First-principles data

We ran ωB97M-V//r2SCAN+rVV10 on dicobalt hexacarbonyl tert-butylacetylene adsorbed on Ge(100)-(2×1), with one H on each dimer atom (not dissociated, surface concentration 0.78E14 cm-2) (remark: not checked against measurements) and found that its adsorption energy (negative if bound) is -0.78 eV.
When SbI3 adsorbed on hydroxylated α-Al2O3(0001), with 15.3 bridging OH per nm² (coverage 0.73 per nm², intact) is calculated with HSE06-D3//r2SCAN+rVV10 (remark: not checked against measurements), the adsorption energy (negative if bound) is -1.63 eV.